{"compound": "rutile stannic oxide", "system": "Sb_Sn–Ga_Sn center, charge +1, spin 1/2, about Cs symmetry, nucleus: Sn with 6 O at 2.00 to 2.18 Å, 2.18 Å from the atom with the most spin", "method": "DD-PBE0 on HSE06 geometries", "remark": "the isotropic part lacks core polarization", "Fermi contact term of the ¹¹⁹Sn hyperfine interaction [MHz]": 112, "anisotropic part (A∥ − a)/2 of the ¹¹⁹Sn hyperfine interaction [MHz]": 4.82}